Ca2GeSiN4 (space group I-4); MACE-MPA-0+D3(BJ) (machine-learned potential); V/N 12.5 Å3/atom
InGaB2P4 (space group Amm2); PET-MAD-S 1.6 (machine-learned potential); V/N 16.8 Å3/atom
Tl3H2F (space group Immm), at 1.5 GPa; HSE06; V/N 19.9 Å3/atom
yttrium lutetium zirconium phosphide (YLu3Zr2P6) (space group Amm2, #38); r2SCAN; V/N 20.3 Å3/atom
potassium rubidium telluride (KRbTe) (space group F-43m, #216); LDA; V/N 44.4 Å3/atom
intermetallic ScZr5 (space group P-62m, #189); PBEsol; V/N 22.5 Å3/atom
intermetallic MnPd2 (space group Immm, #71); HSE06 (remark: not the ground state); V/N 15.4 Å3/atom
GaAlAsN (space group P3m1); PET-OMAD-S (machine-learned potential); V/N 16.5 Å3/atom